{"compound": "gaseous HfBr(NMe2)2", "system": "name: bromobis(dimethylamido)hafnium", "method": "binary-encounter-Bethe (BEB) theory on Hartree-Fock orbitals with an ωB97M-V threshold", "remark": "not checked against measurements; Hartree-Fock's electronic state may differ from DFT's", "total electron ionization cross section at 8 eV [Å²]": 0.478, "total electron ionization cross section at 10 eV [Å²]": 1.01, "total electron ionization cross section at 12 eV [Å²]": 2.18, "total electron ionization cross section at 15 eV [Å²]": 4.80, "total electron ionization cross section at 20 eV [Å²]": 9.90, "total electron ionization cross section at 30 eV [Å²]": 17.1}
{"compound": "gaseous SnCp", "system": "name: (cyclopentadienyl)tin", "method": "binary-encounter-Bethe (BEB) theory on Hartree-Fock orbitals with an ωB97M-V threshold", "remark": "not checked against measurements", "total electron ionization cross section at 8 eV [Å²]": 0.853, "total electron ionization cross section at 10 eV [Å²]": 2.02, "total electron ionization cross section at 12 eV [Å²]": 3.45, "total electron ionization cross section at 15 eV [Å²]": 5.42, "total electron ionization cross section at 20 eV [Å²]": 8.67, "total electron ionization cross section at 30 eV [Å²]": 13.0}
{"compound": "gaseous Co(iPr-amd)", "system": "name: (N,N'-diisopropylacetamidinato)cobalt", "method": "binary-encounter-Bethe (BEB) theory on Hartree-Fock orbitals with an ωB97M-V threshold", "remark": "not checked against measurements; Hartree-Fock's electronic state may differ from DFT's", "total electron ionization cross section at 8 eV [Å²]": 0.677, "total electron ionization cross section at 10 eV [Å²]": 1.47, "total electron ionization cross section at 12 eV [Å²]": 2.26, "total electron ionization cross section at 15 eV [Å²]": 4.28, "total electron ionization cross section at 20 eV [Å²]": 9.51, "total electron ionization cross section at 30 eV [Å²]": 17.6}
{"compound": "gaseous Re(NMe2)", "system": "name: (dimethylamido)rhenium", "method": "binary-encounter-Bethe (BEB) theory on Hartree-Fock orbitals with an ωB97M-V threshold", "remark": "not checked against measurements; Hartree-Fock's electronic state may differ from DFT's", "total electron ionization cross section at 8 eV [Å²]": 0.296, "total electron ionization cross section at 10 eV [Å²]": 1.04, "total electron ionization cross section at 12 eV [Å²]": 1.94, "total electron ionization cross section at 15 eV [Å²]": 3.48, "total electron ionization cross section at 20 eV [Å²]": 6.31, "total electron ionization cross section at 30 eV [Å²]": 10.1}